We ran DD-RSH-CAM on an interstitial Ag atom in monoclinic As2Se3 in P21/c and found that its distance from the Ag atom to its nearest neighbour, Se (charge +1) is 2.73 Å and its distance from the Ag atom to its nearest neighbour, As (charge -1) is 2.54 Å.